{"compound": "vacuum-separated Hf0.5Zr0.5O2 (001) slab containing 6 cation planes and constructed from the non-centrosymmetric orthorhombic structure (space group Pca2_1)", "system": "polar axis c, Hf and Zr in alternate planes, with 1 × (O replaced by N on the positive face and H⁺ added on the negative face) per 26 Å² cell", "method": "HSE06 on r2SCAN+rVV10 geometries", "remark": "not checked against measurements; rough, as the bare film leaves this phase", "energy change from the bare film (per pair of charges put on the faces, taking up NH3 and giving off H2O, negative if favorable) [eV]": 2.744}
{"compound": "amorphous In-Ga-Zn oxide (In:Ga:Zn = 1:3:2)", "system": "Zn atom (bonded to 4 O; to 5 O without the defect; 2.92 Å from the defect) at interstitial H (charge -1; as H on metal; nearest metals Ga at 1.6 Å, Ga at 2.4 Å, Zn at 2.4 Å, Ga at 2.8 Å and Zn at 2.9 Å)", "method": "r2SCAN", "remark": "such values missed their lab check; a learned potential made the glass; usually not the lowest form at this charge; includes a lasting rearrangement of the glass", "quadrupole coupling C_Q of ⁶⁷Zn [MHz]": 31.4, "field-gradient asymmetry η": 0.25}
{"compound": "tetragonal PbTiO3", "space_group": "No. 99", "system": "Pb-site Bi (BiPb), using elemental reference phases for the atomic chemical potentials", "method": "rev-vdW-DF2 with HSE06 band edges", "remark": "not checked against measurements", "formation energy with Fermi level in mid gap [eV]": 0.19, "most stable charge with Fermi level in mid gap [e]": 1}
{"compound": "post-reaction complex of the silylation AlH(CH3)2 + Si2Cl6 → AlH(SiCl3)(CH3) + SiCl3CH3 in the gas phase", "system": "2S+1 = 1", "method": "PBE0-D3(BJ)//ωB97X-D3(BJ)", "remark": "not checked against measurements", "enthalpy at 298 K relative to the separated reactants [kJ/mol]": -80.5}